Calculated properties

## XA-type Fe2CoSi
r²SCAN results
density: 7.67 g cm⁻³
E_hull (compound itself excluded from the hull): 13 meV atom⁻¹
atomisation energy per atom: 4.99 eV per atom
DOS at the Fermi level: 0.55 per eV per atom

## Tl3Te2S4 [C2/c]
r²SCAN+rVV10 results
minimum swap energy ΔE_swap over pairs of unlike atoms: 0.55 eV

## YAg2In [Fm-3m], (211) surface
r²SCAN results
E_surf: 1.16 J/m²

## YGa7Al24N32 [Cm]
r²SCANh results
E_form: -1.42 eV per atom

## SrHf4Se8 [R-3m]
r²SCAN results
E_form: -1.65 eV per atom

## UZr2N3 [Pnma]
r²SCAN results
E_surf for the lowest-energy termination of the most easily formed face: 1.42 J/m²
work function of the most stable termination of the lowest-energy surface: 2.32 eV

## Ti2VO4 [C2/m]
r²SCAN+U results
shear elastic modulus: 89 GPa
Young modulus: 223 GPa

## ScNbO2 [P21/m]
r²SCAN results
B_0: 144 GPa

## BaPdAs2 [Cmcm], interstitial H
r²SCAN results
E_b of one added H atom: -0.45 eV
effective volume of one added hydrogen atom: 10.0 Å^3
change in total cell magnetisation on addition of one hydrogen atom: 0.00 μ_B

## Cu3Ag2 [P4/m]
r²SCAN results
net magnetic moment μ: 0.00 μ_B/atom

## Sr7Mg16HgO24 [Fmm2]
PBE0 results
density: 4.53 g cm⁻³
E_hull (compound itself excluded from the hull): 106 meV atom⁻¹

## ScTaRu2 [Fm-3m], neutral Ta vacancy
r²SCAN results
change in net magnetic moment per vacancy: 0.00 μ_B

## Rb4CdCl6 [R-3c]
r²SCAN+rVV10 results
B_0: 20 GPa

## ZnInAsTe [R3m]
DD-RSH-CAM with spin-orbit coupling results
computed E_g^dir − E_g (DD-RSH-CAM): 0.00 eV

## CrRh7Se36Cl24 [P1]
HSE06 results
computed energy band gap: 2.48 eV

## ilmenite-type MgTiO3, Ti-site Sb
the study of a defect (r²SCAN, against HSE06's band edges, with one trapped carrier's self-interaction removed) results
defect formation energy (DFE) with E_F at the center of the band gap, under defect-favoring growth conditions: -0.58 eV